Computed values

| formula | space group | system | method | remark | result |
|---|---|---|---|---|---|
| Mg₄RhNi(1 0 0) surface | #97 | 6.2 Å thick | DFT (PBEsol) | - | surface energy 1.48 J m-2 |
| Ir3ZnGa2 | P4/mmm | (110) surface, 4.3 Å film | r2SCAN+SOC | - | work function 4.96 eV |
| Si4AsN3O2 | P1 | - | DFT-LDA | - | ΔE_f -1.53 eV per atom |
| VF₃(0 0 1) surface | #62 | 7.8 Å thick | GAM | - | work function 6.13 eV |
| InBi | #129 | - | AM05 | - | DOS near E_F (about ±0.4 eV) 0.356 states/eV per atom |
| Ta₄WC₅(1 0 0) surface | #12 | 13.5 Å thick | r2SCAN meta-GGA | - | DOS near E_F (about ±0.2 eV) 0.409 states/eV per atom |
| Y2CdGe2 | P4/mbm | - | SOGGA | - | DOS near E_F (about ±0.4 eV) 0.321 states/eV per atom |
| ordered In₀.₅Ga₂.₅S₄ | #10 | - | BEEF-vdW | - | cell volume per atom 20.7 Å³ per atom |
| Y₃VPd₁₂ | #123 | - | r2SCAN meta-GGA | - | DOS near E_F (about ±0.4 eV) 0.480 states/eV per atom |
| Ga5NPAs3 | Cm | (010) surface, 7.6 Å film | r2SCAN meta-GGA | - | surface energy 0.64 J m-2 |
| MgMnP(1 0 0) surface | #129 | 9.3 Å thick | HSEsol | - | calculated band-gap energy 0.00 eV |
| Hf3TiIn | Cmcm | (110) surface, 8.1 Å film | DFT (PBEsol) | - | surface energy 1.91 J m-2 |
| ZrVSnSe₆ | #8 | two-dimensional crystal, 1L nanosheet | rVV10 | - | cleavage energy E_cl 0.41 J m-2 |
| Zr2CoGe2 | C2/m | Hf substituting for Zr (15-fold site), 12.5% Hf | HISS | - | DOS near E_F (about ±0.4 eV) 0.386 states/eV per atom |
| MoVPt₂Se₈ | #3 | - | HSE06 hybrid DFT | doubtful | maximum local spin moment 1.778 μ_B |
| SrCu2O3 | Pmmn | - | HSE06 hybrid DFT | - | DOS near E_F (about ±0.4 eV) 0.230 states/eV per atom |
| WMo₃P₆SbAs | #8 | - | PET-OMAD-S (machine-learned potential) | - | K_0 168 GPa |
| Y₃Pt₁₂Ga | #123 | neutral Pt-site vacancy (site 1 of 5), 32-atom host supercell, chemical potentials taken from the elemental phases | optPBE-vdW | doubtful: it includes the strain energy of another functional's geometry | E_form 1.59 eV |
| PdF₄(1 0 0) surface | #43 | 13.8 Å thick | HISS | doubtful: the k-points may have missed a band edge, or a crossing of bands | calculated smallest direct gap 2.547 eV |
| Sr2Ag2NiO2Se2 | I4/mmm | (100) surface, 4.0 Å film | HSE06 hybrid DFT | - | magnetic moment 0.19 Bohr magnetons per atom |
| MnCo₅(1 1 0) surface | #123 | 5.2 Å thick | MEAM (force field) | - | surface energy 2.04 J m-2 |
| Sr₄Ca₃ | - | (110) slab, roughly 10 Å in thickness, a {110} face of the cubic parent, outermost calcium substituted with yttrium | HSE06 hybrid DFT | - | DOS near E_F (about ±0.2 eV) 1.357 states/eV per atom |
| TiPt₂Al₄(10-11) surface | #166 | 10.9 Å thick | DFT-LDA | - | work function 4.70 eV |
| Mg2Ir5AlB2 | P4/mbm | Pt substituting for Ir (4-fold site), 1 in 20 | r2SCAN meta-GGA | - | unit-cell parameter a 9.392 Å; lattice constant c 2.924 Å; average distance from the impurity site to the 4 nearest atoms 2.278 Å; lattice volume change on a per-atom basis 0.237 % |